Relaxed structures from a DFT study of As on Ga's site at the perfect screw dislocation in GaAs (F-43m)

They can include metastable forms and reference structures, such as a clean host or a free molecule. Learned potentials proposed many of the starting structures, and made any amorphous part.

The defect in the dipole's cell (As289Ga287, charge -1, net moment 1 μB), relaxed in r2SCAN:
576
Lattice="21.2493 -19.6576 2.0034 20.655 19.6576 -2.0062 0 0 16.0337" pbc="T T T"
Ga 30.109 10.237 -0.982
As 27.78 9.465 -0.768
Ga 13.84 6.893 -0.676
As 13.84 9.347 -0.747
As 25.478 6.178 -0.574
Ga 16.154 10.182 -0.596
Ga 23.128 10.26 -0.576
As 16.149 12.636 -0.561
Ga 25.43 13.559 -0.602
As 18.515 6.124 -0.504
Ga 20.827 6.964 -0.491
As 20.813 9.42 -0.533
As 23.115 12.718 -0.513
Ga 18.457 13.477 -0.474
Ga 18.548 3.672 -0.359
As 18.432 15.931 -0.328
Ga 20.731 16.784 -0.298
Ga 33.715 0.352 -0.029
Ga 40.705 0.398 0.023
As 20.649 19.233 -0.034
As 27.867 -0.48 0.082
Ga 5.784 0.482 0.111
As 25.672 -3.71 0.402
Ga 14.125 -2.952 0.382
As 5.685 2.921 0.384
Ga 35.958 3.623 0.426
Ga 27.996 -2.915 0.516
As 33.649 2.788 0.579
Ga 8.002 3.693 0.621
As 11.855 -3.879 0.692
As 8.008 6.157 0.736
Ga 11.812 -6.294 0.769
As 30.399 -6.948 0.858
Ga 31.282 6.94 0.873
As 10.335 9.395 0.988
As 31.288 9.404 0.97
As 9.46 -6.965 1.113
As 30.093 -0.637 1.096
Ga 29.03 3.692 1.078
Ga 10.33 6.936 1.066
Ga 32.708 -6.134 1.21
As 28.959 6.161 1.156
Ga 12.666 10.171 1.214
As 32.685 -3.659 1.279
As 12.731 2.784 1.332
Ga 26.619 10.282 1.275
As 15.02 6.09 1.374
Ga 24.311 6.995 1.433
As 17.325 9.378 1.424
As 24.299 9.453 1.411
As 26.616 12.744 1.354
Ga 14.978 13.449 1.433
Ga 7.04 -2.767 1.524
Ga 15.035 3.633 1.522
As 21.997 6.155 1.52
Ga 17.335 6.922 1.476
Ga 19.638 10.217 1.472
As 19.624 12.672 1.523
Ga 21.933 13.515 1.517
As 4.738 -3.638 1.579
Ga 35.008 -2.923 1.598
As 26.7 2.882 1.552
As 10.715 -0.566 1.661
As 19.717 2.851 1.682
Ga 22.022 3.698 1.662
As 21.897 15.968 1.676
Ga 12.95 0.37 1.92
As 17.512 -0.452 2.026
As 34.895 -0.475 1.957
As 24.354 -0.414 2.004
Ga 2.273 0.436 2.001
Ga 19.807 0.403 1.971
Ga 26.622 0.429 1.952
Ga 37.212 0.378 2.024
As 6.956 -0.332 2.094
As 19.994 -16.81 2.289
Ga 22.297 -15.96 2.305
As 22.193 -3.699 2.298
Ga 17.573 -2.904 2.276
Ga 24.497 -2.857 2.338
As 22.274 -13.507 2.443
As 19.918 -6.99 2.445
As 15.271 -3.751 2.403
As 37.158 2.821 2.378
Ga 4.528 3.725 2.407
Ga 17.62 -12.741 2.489
Ga 24.586 -12.674 2.518
As 17.616 -10.283 2.541
Ga 19.928 -9.447 2.493
Ga 15.278 -6.206 2.537
Ga 22.228 -6.152 2.452
As 15.307 -13.571 2.584
As 24.582 -10.22 2.55
As 26.894 -6.939 2.618
Ga 10.612 -2.912 2.611
Ga 26.895 -9.385 2.687
As 29.236 -3.71 2.658
As 9.176 3.01 2.724
Ga 32.502 3.64 2.71
Ga 12.961 -9.48 2.751
As 12.967 -7.028 2.769
Ga 29.229 -6.155 2.83
As 32.471 6.107 2.82
Ga 30.112 10.243 3.022
Ga 9.075 0.606 3.068
As 11.525 6.103 3.14
As 33.919 -7.038 3.202
Ga 8.289 -6.098 3.181
Ga 29.946 0.668 3.211
As 30.131 3.053 3.173
Ga 11.526 3.638 3.232
Ga 27.801 6.976 3.206
As 27.789 9.443 3.237
Ga 31.531 -2.923 3.335
Ga 13.845 6.911 3.338
As 13.836 9.369 3.267
As 8.314 -3.627 3.358
As 25.478 6.176 3.425
Ga 16.154 10.187 3.413
Ga 23.123 10.252 3.431
As 16.146 12.642 3.449
Ga 25.425 13.551 3.398
Ga 25.509 3.719 3.536
As 18.507 6.112 3.504
Ga 20.821 6.956 3.514
As 20.809 9.412 3.474
As 23.112 12.709 3.494
Ga 18.455 13.482 3.536
As 36.219 -3.755 3.572
Ga 3.541 -2.833 3.643
As 16.222 2.811 3.588
Ga 38.517 -2.905 3.698
As 23.196 2.883 3.68
Ga 18.535 3.656 3.651
As 18.427 15.937 3.685
Ga 20.726 16.79 3.715
As 38.456 -0.454 3.958
As 3.382 -0.394 3.987
As 20.957 -0.428 4.004
As 27.844 -0.365 3.978
Ga 16.272 0.372 3.97
Ga 23.233 0.434 3.976
Ga 40.744 0.402 4.005
As 20.638 19.239 3.995
As 13.943 -0.482 4.071
Ga 5.651 0.438 4.074
Ga 33.892 0.37 4.089
As 23.473 -16.774 4.285
Ga 18.814 -16 4.326
As 18.733 -3.729 4.298
Ga 21.032 -2.877 4.271
Ga 18.757 -6.183 4.443
As 25.682 -3.655 4.409
Ga 14.08 -2.927 4.389
As 31.665 -0.587 4.406
As 5.707 2.905 4.395
As 18.795 -13.543 4.471
As 25.757 -13.481 4.529
Ga 21.106 -12.702 4.457
As 21.099 -10.245 4.5
Ga 23.413 -9.408 4.538
As 16.449 -7.022 4.528
As 23.403 -6.951 4.482
Ga 27.994 -2.816 4.495
Ga 35.981 3.631 4.451
Ga 14.139 -12.76 4.634
Ga 16.452 -9.476 4.562
Ga 25.719 -6.115 4.574
As 33.676 2.79 4.632
Ga 28.072 -12.664 4.704
As 14.141 -10.308 4.707
As 28.075 -10.215 4.713
As 11.745 -3.661 4.677
Ga 7.996 3.828 4.683
Ga 11.758 -6.148 4.769
As 7.987 6.248 4.762
As 30.418 -7.002 4.88
Ga 31.286 6.939 4.888
Ga 30.407 -9.448 4.952
As 10.343 9.396 5.007
As 31.286 9.402 4.973
As 9.45 -6.948 5.128
Ga 10.336 6.943 5.078
Ga 32.767 -6.302 5.203
As 28.957 6.18 5.2
As 32.8 -3.886 5.258
Ga 28.951 3.722 5.285
Ga 12.67 10.171 5.253
Ga 26.61 10.279 5.268
As 12.725 2.734 5.373
As 15.016 6.072 5.384
Ga 24.307 6.986 5.439
As 17.324 9.374 5.432
As 24.296 9.445 5.416
As 26.601 12.735 5.359
Ga 7.058 -2.809 5.498
Ga 15.034 3.608 5.542
As 21.993 6.154 5.526
Ga 17.332 6.915 5.486
Ga 19.639 10.215 5.48
As 19.628 12.673 5.53
Ga 14.983 13.441 5.455
Ga 21.939 13.52 5.523
As 4.743 -3.654 5.58
Ga 35.069 -2.962 5.594
As 26.641 2.92 5.574
Ga 9.041 0.553 5.676
As 19.718 2.85 5.687
Ga 22.025 3.699 5.664
As 21.908 15.976 5.681
Ga 26.68 0.482 5.922
As 17.502 -0.46 5.978
As 35.133 -0.513 5.957
As 6.83 -0.389 6.026
As 24.395 -0.389 6.011
Ga 2.275 0.439 6.048
Ga 19.784 0.401 5.956
Ga 37.374 0.374 6.026
Ga 12.86 0.329 6.137
As 20.001 -16.808 6.293
Ga 22.303 -15.962 6.309
As 22.2 -3.689 6.312
Ga 17.561 -2.909 6.274
As 15.262 -3.759 6.386
Ga 24.502 -2.833 6.355
As 37.191 2.81 6.385
Ga 4.526 3.727 6.389
As 22.282 -13.507 6.45
Ga 17.623 -12.736 6.501
Ga 24.593 -12.668 6.528
Ga 19.931 -9.441 6.505
As 19.921 -6.985 6.459
Ga 15.275 -6.214 6.534
Ga 22.232 -6.144 6.464
As 15.311 -13.567 6.605
As 17.618 -10.278 6.555
As 24.585 -10.215 6.558
As 26.897 -6.94 6.617
As 29.224 -3.675 6.615
Ga 12.958 -9.48 6.727
Ga 26.905 -9.396 6.687
As 12.957 -7.025 6.717
As 9.172 2.865 6.657
Ga 29.221 -6.132 6.798
Ga 10.611 -3.014 6.825
Ga 32.435 3.638 6.76
As 32.458 6.106 6.837
As 31.651 -0.615 6.947
Ga 30.108 10.237 7.032
As 10.702 -0.589 7.084
As 11.511 6.096 7.147
Ga 8.268 -6.107 7.199
Ga 31.573 -3.047 7.161
Ga 11.483 3.635 7.21
Ga 27.773 7.03 7.218
As 27.775 9.476 7.241
As 33.92 -7.04 7.266
As 30.114 2.885 7.255
Ga 13.842 6.89 7.347
As 13.842 9.344 7.281
As 8.272 -3.65 7.397
As 25.469 6.186 7.44
Ga 16.156 10.179 7.424
Ga 23.128 10.26 7.437
Ga 25.43 13.56 7.408
As 18.517 6.123 7.514
Ga 20.83 6.961 7.526
As 20.814 9.418 7.484
As 16.15 12.633 7.464
As 23.114 12.718 7.503
Ga 18.459 13.477 7.546
As 36.219 -3.766 7.605
Ga 3.555 -2.823 7.646
As 16.251 2.817 7.607
Ga 25.49 3.731 7.59
Ga 38.514 -2.91 7.718
As 23.182 2.888 7.695
Ga 18.552 3.67 7.662
As 18.432 15.93 7.697
Ga 20.73 16.785 7.722
Ga 33.808 0.317 7.887
As 38.454 -0.464 8.021
As 3.478 -0.38 8.006
As 20.928 -0.421 8.008
As 27.76 -0.405 7.974
Ga 16.441 0.381 7.983
Ga 23.217 0.439 7.971
Ga 40.73 0.4 8.042
As 20.645 19.233 7.997
As 14.196 -0.502 8.064
Ga 5.783 0.483 8.13
Ga 29.957 0.589 8.243
As 23.469 -16.768 8.298
Ga 18.832 -15.992 8.336
As 18.722 -3.721 8.305
Ga 21.024 -2.871 8.278
As 25.692 -3.664 8.411
Ga 14.125 -2.952 8.402
As 5.685 2.922 8.402
Ga 35.971 3.604 8.443
As 18.804 -13.539 8.479
As 25.761 -13.475 8.541
Ga 21.113 -12.699 8.463
As 21.104 -10.244 8.507
Ga 23.417 -9.406 8.547
As 16.438 -7.014 8.539
As 23.407 -6.952 8.49
Ga 18.749 -6.177 8.452
Ga 28.008 -2.827 8.509
Ga 14.127 -12.748 8.648
Ga 16.443 -9.472 8.573
Ga 25.722 -6.117 8.58
As 33.665 2.734 8.606
Ga 8.002 3.694 8.639
Ga 28.069 -12.637 8.747
As 14.122 -10.282 8.716
As 28.074 -10.19 8.737
As 11.855 -3.879 8.71
Ga 11.811 -6.294 8.786
As 8.009 6.159 8.754
As 30.404 -6.961 8.869
Ga 31.291 6.96 8.908
Ga 30.409 -9.42 8.956
As 10.336 9.398 9.009
As 31.292 9.42 8.987
As 9.46 -6.964 9.128
Ga 10.33 6.939 9.086
Ga 32.721 -6.175 9.213
As 28.941 6.266 9.193
Ga 12.665 10.183 9.238
As 32.716 -3.71 9.274
Ga 28.965 3.842 9.253
Ga 26.615 10.296 9.287
As 12.733 2.784 9.352
As 15.022 6.092 9.396
As 17.326 9.379 9.446
As 24.299 9.46 9.426
As 26.615 12.754 9.367
Ga 7.039 -2.766 9.54
Ga 15.038 3.634 9.543
As 21.998 6.155 9.54
Ga 17.338 6.923 9.495
Ga 24.308 7.003 9.454
Ga 19.64 10.217 9.49
As 19.623 12.672 9.544
Ga 14.973 13.457 9.453
Ga 21.933 13.514 9.534
As 4.737 -3.638 9.594
Ga 35.032 -2.929 9.597
As 26.676 2.911 9.578
As 10.716 -0.565 9.677
As 19.724 2.851 9.706
Ga 22.029 3.698 9.689
As 21.894 15.967 9.696
As 34.9 -0.49 9.939
Ga 12.951 0.37 9.94
Ga 26.62 0.444 9.939
As 24.353 -0.396 10.02
Ga 2.27 0.437 10.025
Ga 19.821 0.406 10.015
Ga 37.214 0.367 10.023
As 17.522 -0.449 10.057
As 6.955 -0.331 10.112
As 20.003 -16.807 10.308
Ga 22.304 -15.954 10.324
As 22.202 -3.691 10.314
Ga 17.577 -2.901 10.3
As 15.274 -3.748 10.423
Ga 24.507 -2.837 10.357
As 37.16 2.811 10.4
Ga 4.529 3.729 10.424
As 22.28 -13.5 10.461
Ga 17.619 -12.746 10.506
Ga 24.591 -12.664 10.536
Ga 19.93 -9.445 10.51
As 19.922 -6.988 10.462
Ga 22.233 -6.144 10.469
As 15.305 -13.585 10.602
As 17.617 -10.285 10.558
As 24.59 -10.207 10.567
As 26.908 -6.911 10.629
Ga 15.281 -6.202 10.556
As 29.261 -3.635 10.626
Ga 10.613 -2.91 10.628
Ga 26.904 -9.364 10.701
As 9.177 3.012 10.741
Ga 32.475 3.639 10.742
Ga 12.966 -9.472 10.771
As 12.97 -7.022 10.787
Ga 29.237 -6.096 10.808
Ga 30.072 0.637 10.788
As 32.479 6.111 10.839
Ga 30.116 10.258 11.043
Ga 9.075 0.607 11.085
As 33.91 -7.024 11.235
Ga 8.29 -6.094 11.196
As 30.129 3.036 11.204
Ga 11.526 3.641 11.25
As 11.525 6.107 11.158
Ga 27.782 7.04 11.248
Ga 31.572 -2.866 11.273
As 13.832 9.38 11.29
As 27.782 9.489 11.259
As 8.315 -3.624 11.374
As 25.476 6.198 11.448
Ga 13.843 6.92 11.357
Ga 16.152 10.194 11.432
Ga 25.426 13.551 11.417
As 18.51 6.114 11.523
Ga 20.823 6.957 11.534
As 20.811 9.414 11.492
Ga 23.125 10.254 11.451
As 16.138 12.65 11.471
As 23.113 12.71 11.511
As 36.205 -3.748 11.598
As 16.225 2.812 11.607
Ga 25.514 3.742 11.572
Ga 18.449 13.486 11.555
Ga 38.503 -2.903 11.718
Ga 3.54 -2.834 11.661
As 23.211 2.889 11.711
Ga 18.538 3.658 11.671
As 18.414 15.941 11.707
Ga 20.716 16.79 11.735
As 27.977 -0.319 11.883
As 38.417 -0.454 11.989
As 3.381 -0.395 12.008
As 21.012 -0.415 12.044
Ga 16.274 0.374 11.993
Ga 23.31 0.442 12.035
Ga 40.715 0.398 12.031
As 20.623 19.238 12.014
As 31.61 -0.582 12.146
As 13.945 -0.479 12.091
Ga 5.649 0.439 12.092
Ga 33.827 0.351 12.069
As 23.474 -16.772 12.305
Ga 18.813 -16.002 12.342
As 18.748 -3.721 12.316
Ga 21.051 -2.867 12.292
As 25.713 -3.633 12.416
Ga 14.082 -2.923 12.408
As 5.707 2.907 12.411
As 18.796 -13.543 12.489
As 25.759 -13.475 12.546
Ga 21.107 -12.699 12.474
As 21.103 -10.241 12.516
As 16.456 -7.016 12.545
As 23.416 -6.94 12.496
Ga 18.765 -6.176 12.46
Ga 28.024 -2.758 12.485
Ga 35.956 3.623 12.466
Ga 16.457 -9.472 12.579
Ga 23.419 -9.399 12.555
Ga 25.733 -6.093 12.59
As 33.66 2.778 12.649
Ga 14.142 -12.758 12.652
Ga 28.074 -12.654 12.719
As 14.147 -10.304 12.724
As 28.077 -10.203 12.726
As 11.747 -3.655 12.694
Ga 7.996 3.832 12.698
Ga 11.761 -6.14 12.786
As 7.987 6.253 12.776
As 30.41 -6.961 12.877
Ga 31.298 6.963 12.911
Ga 30.403 -9.415 12.959
As 10.337 9.414 13.015
As 31.296 9.422 12.989
As 9.453 -6.936 13.144
Ga 10.334 6.957 13.09
Ga 32.749 -6.236 13.224
As 28.966 6.23 13.2
As 32.762 -3.814 13.267
Ga 29.038 3.789 13.343
Ga 12.66 10.199 13.268
Ga 26.609 10.289 13.302
As 12.724 2.735 13.388
As 15.015 6.074 13.398
As 17.324 9.376 13.447
As 24.296 9.449 13.438
As 26.601 12.742 13.383
Ga 7.059 -2.808 13.515
As 21.995 6.157 13.546
Ga 17.331 6.918 13.501
Ga 24.309 6.991 13.467
Ga 19.639 10.217 13.496
As 19.627 12.675 13.545
Ga 14.968 13.459 13.473
Ga 21.939 13.519 13.54
As 4.744 -3.654 13.597
Ga 35.035 -2.933 13.613
As 26.703 2.989 13.589
Ga 15.033 3.61 13.557
Ga 9.04 0.555 13.691
As 19.722 2.852 13.706
Ga 22.028 3.703 13.685
As 21.907 15.975 13.695
Ga 26.915 0.565 13.886
As 17.514 -0.457 13.994
As 35.023 -0.493 14.006
As 6.83 -0.388 14.042
Ga 19.8 0.403 13.976
As 24.572 -0.359 14.064
Ga 2.265 0.437 14.066
Ga 37.287 0.365 14.054
Ga 12.855 0.33 14.152
As 19.994 -16.81 14.313
Ga 22.297 -15.964 14.326
As 22.23 -3.671 14.328
Ga 17.569 -2.904 14.29
As 15.268 -3.754 14.402
Ga 24.544 -2.818 14.372
As 37.169 2.81 14.404
Ga 4.524 3.726 14.405
As 22.281 -13.508 14.467
Ga 17.62 -12.736 14.517
Ga 24.593 -12.665 14.544
Ga 19.934 -9.436 14.521
As 19.932 -6.977 14.474
Ga 15.281 -6.207 14.55
Ga 22.246 -6.133 14.478
As 15.31 -13.571 14.621
As 17.622 -10.276 14.571
As 24.589 -10.211 14.574
As 26.909 -6.927 14.632
As 29.25 -3.631 14.624
Ga 12.966 -9.469 14.743
Ga 26.91 -9.384 14.702
As 12.964 -7.015 14.732
As 9.171 2.868 14.672
Ga 29.232 -6.09 14.809
Ga 10.611 -3.012 14.842
Ga 32.342 3.632 14.761
As 32.465 6.106 14.848
As 10.698 -0.587 15.101
As 30.129 2.648 15.137
Ga 8.269 -6.104 15.219
Ga 31.581 -2.86 15.176
As 31.519 -0.407 15.162
Ga 11.481 3.64 15.223
As 11.509 6.101 15.158
Ga 27.791 7.015 15.245
As 33.9 -7.005 15.285
As 8.272 -3.647 15.415
As 36.192 -3.748 15.624
As 16.248 2.817 15.62
Ga 25.501 3.716 15.604
Ga 38.492 -2.905 15.739
Ga 3.556 -2.825 15.662
As 23.19 2.887 15.71
As 38.419 -0.458 16.036
As 3.479 -0.382 16.019
As 20.963 -0.417 16.015
Ga 16.435 0.381 15.991
Ga 23.268 0.437 15.971
As 14.192 -0.502 16.076
As 23.466 -16.77 16.315
As 18.731 -3.717 16.318
Ga 21.035 -2.867 16.289
Ga 18.813 -15.999 16.352
As 18.797 -13.544 16.495
Ga 21.105 -12.707 16.479
As 21.098 -10.253 16.523
As 23.396 -6.97 16.508
Ga 18.754 -6.173 16.466
As 25.76 -13.476 16.557
Ga 16.445 -9.468 16.588
Ga 23.409 -9.42 16.563
As 16.443 -7.01 16.554
Ga 25.709 -6.152 16.598
Ga 14.124 -12.743 16.661
As 14.126 -10.277 16.73
Ga 28.069 -12.635 16.762
As 28.075 -10.187 16.753
Ga 30.408 -9.408 16.97
